Simulation summary

Cd₄HgS₃Te₂ in No. 8, (010) surface plane, 8.6 Å slab
functional: SCAN+rVV10
calculated band gap Eg: 1.6 eV

Ca4AuSnN2 in Amm2, (010) surface, 7.0 Å film
functional: r2SCAN+SOC
calculated band gap Eg: 0.0 eV

Ba₅AuAg₄ in No. 123, (110) surface plane, 5.6 Å slab
functional: HSE06 hybrid DFT
calculated band gap Eg: 0.0 eV

Zr₄TiN₅ in No. 87, (110) surface plane, 5.0 Å slab
functional: HSE03
calculated band gap Eg: 0.0 eV